Q: What does DFT-r2SCAN give for CdPt2Sr2 (space group Immm, orthorhombic)?
A: The CIE 1976 lightness is 71, the CIE a* is -3, the b* is 1 and the CIELAB chroma C* is 3.

Task: estimate the DFT-r2SCAN result for Ca4IrZn3 (space group Pmm2).
Answer: CIE 1976 lightness 81, CIE a* 0.00, b* 4 and CIELAB chroma C* 4

Q: What does r2SCAN+rVV10 give for BiLa6As3P2 (space group C2/m, monoclinic)?
A: The CIE 1976 lightness is 63, the CIE a* is 2, the b* is -2 and the CIELAB chroma C* is 3.

Q: What does DFT-r2SCAN give for ZnAgPdSr (space group R3m, rhombohedral)?
A: The CIE 1976 lightness is 82, the CIE a* is 3, the b* is 11 and the CIELAB chroma C* is 12.

Q: What does DFT-r2SCAN give for Sr2AgZn5 (space group Cmcm)?
A: The CIE 1976 lightness is 87, the CIE a* is 1, the b* is 1 and the CIELAB chroma C* is 2.

Task: estimate the DFT-r2SCAN result for Zn3Mn (space group P6_3/mmc, hexagonal).
Answer: CIE 1976 lightness 76, CIE a* 4, b* -4 and CIELAB chroma C* 6

Q: What does DFT-r2SCAN give for Nb2ZrC2 (space group Immm, orthorhombic)?
A: The CIE 1976 lightness is 74, the CIE a* is 0.00, the b* is 0.00 and the CIELAB chroma C* is 0.00.

Q: What does DFT-r2SCAN give for AgIr2Y4 (space group R-3m, rhombohedral)?
A: The CIE 1976 lightness is 73, the CIE a* is 7, the b* is 5 and the CIELAB chroma C* is 9.

Q: What does DFT-r2SCAN give for PdFeSc2 (space group P4/mmm, tetragonal)?
A: The CIE 1976 lightness is 76, the CIE a* is 4, the b* is 8 and the CIELAB chroma C* is 8.

Q: What does DFT-r2SCAN give for Pt3Yb5 (space group P6_3/mcm, hexagonal)?
A: The CIE 1976 lightness is 81, the CIE a* is -3, the b* is 2 and the CIELAB chroma C* is 4.

Task: estimate the DFT-r2SCAN result for Pd3ZrHf2 (space group P4/mmm, tetragonal).
Answer: CIE 1976 lightness 80, CIE a* -3, b* 29 and CIELAB chroma C* 29

Task: estimate the DFT-r2SCAN result for Ga4Cu5Ca2 (space group Fmmm, orthorhombic).
Answer: CIE 1976 lightness 82, CIE a* -2, b* 8 and CIELAB chroma C* 8

Q: What does DFT-r2SCAN give for V2TiC2 (space group Immm, orthorhombic)?
A: The CIE 1976 lightness is 78, the CIE a* is -4, the b* is 7 and the CIELAB chroma C* is 8.

Task: estimate the DFT-r2SCAN result for SnSr4Si3 (space group Pmm2, orthorhombic).
Answer: CIE 1976 lightness 70, CIE a* -5, b* 1 and CIELAB chroma C* 5

Task: estimate the DFT-r2SCAN result for Nb3In (space group Cmcm).
Answer: CIE 1976 lightness 79, CIE a* 2, b* 2 and CIELAB chroma C* 3

Task: estimate the DFT-r2SCAN result for Sr2Ag3In6 (space group P-62m).
Answer: CIE 1976 lightness 83, CIE a* 0.00, b* 3 and CIELAB chroma C* 3